Na2WO4 in Fd-3m
functional: G0W0 with the Bethe-Salpeter equation (from r²SCAN)
theoretical G0W0+BSE optical gap: 5.87 eV
lowest zero-momentum exciton energy E$_X$ (G0W0/BSE): 5.87 eV
theoretical electron–hole binding energy counted in the optical gap E$_{opt}$: 1.99 eV

rhombohedral CuNa$_3$NbO$_{12}$Ta$_3$ in R3, No. 146, (10$\bar{1}$1)-oriented surface
functional: r²SCAN
γ$_{surf}$: 0.99 J/m^2